When the recoil ejection of AlF from the surface of pristine Al(111) after an uptake of 4.8 F atoms nm⁻² (AlF launched as a whole with 9.877 eV along the outward normal, its Al having 3 bonds to surface F and lying 1.63 Å below the outermost atom, 0.83 nm² surface cell, T = 0 K, single trajectory) is calculated with r²SCAN molecular dynamics, the kinetic energy of the AlF centre-of-mass motion normal to the surface after 8.36 fs is 7.94 eV, the kinetic energy of the AlF centre-of-mass motion normal to the surface after 19.22 fs is 4.37 eV, the kinetic energy of the AlF centre-of-mass motion normal to the surface after 31.78 fs is 2.18 eV, the kinetic energy of the AlF centre-of-mass motion normal to the surface after 54.12 fs is 0.79 eV and the kinetic energy of the AlF centre-of-mass motion normal to the surface after 79.72 fs is 0.86 eV.